First-principles data

When the ligand transfer F* + HCOOH → HCOO* + HF, which hands HCOO to a top Hf atom (originally bonded to 5 F and 1 O) on amorphous HfO2 (6.7 F nm⁻²) (1.19 nm² cell) is calculated with r²SCAN+rVV10 (remark: one patch of a glass that a learned potential made; the surface is metastable, as it has a lower form), the O-Hf distance at the transition state (a bond that the reaction forms) is 2.19 Å, the H-F distance at the transition state (a bond that the reaction forms) is 1.04 Å, the H-O distance at the transition state (a bond that the reaction breaks) is 1.37 Å, the F-Hf distance at the transition state (a bond that the reaction breaks, shorter of two) is 2.33 Å, the F-Hf distance at the transition state (a bond that the reaction breaks, longer of two) is 3.05 Å and the lower bound on the transition state's imaginary frequency is 118 cm-1.